First-principles data

- GeSb2Se4, As incorporated on the Se sublattice (As_Se) (next to 3 Sb) in a sheet, 6.25% As-doped, at an in-plane biaxial strain of +2.4%: PBE+D2 (remark: doubtful) work function φ 5.7 eV
- orthorhombic Ta2NbC3 in Immm, #71, (010) facet, film 4.5 angstroms in thickness: PET-OMat-S (machine-learned potential) E_surf 1.4 J/m^2